First-principles data

formula; space group; case; functional; average displacement of first-nearest-neighbor atoms away from the defect site [angstrom]; maximum host-atom displacement [angstrom]
Li3As; P6/mmm; neutral As vacancy, 32-atom cell; DFT-PBE; 0.041; 0.063